Calculated properties

| crystal | case | functional | remark | result |
|---|---|---|---|---|
| clean (10-10) surface of β-Si3N4 | Zn atom (bonded to 2 C, and to 2 N of the surface) of intact adsorbed ZnEt2, coverage 0.76 × 10¹⁴ cm⁻² | PBEsol ΔSCF on r²SCAN+rVV10 geometries | not checked against measurements; at best metastable, as a reacted form is lower | Zn 2p3/2 core-level shift vs. Zn bonded to 2 C in gas-phase diethylzinc -2.66 eV |
| bare wurtzite ZnO(10-10) | surface Zn atom (bonded to 3 O, and to N of the adsorbate; level with the adsorbate-free surface's top heavy atom; one of 2 alike) beside the adsorbed product of the step ZrCp(NMe2)3 → Zr(C5H5)(NMe2)2* + NMe2*, coverage 0.75 per nm² | r²SCAN ΔSCF on r²SCAN+rVV10 geometries | its lab check passed, but had no case like this; the product may have lower forms | Zn 2p3/2 core-level shift with respect to the substrate line 0.63 eV; Zn 2p3/2 core-level shift excluding final-state screening, relative to the same line of the substrate 0.83 eV; final-state component of the Zn 2p3/2 CLS (referenced to the substrate line) -0.20 eV |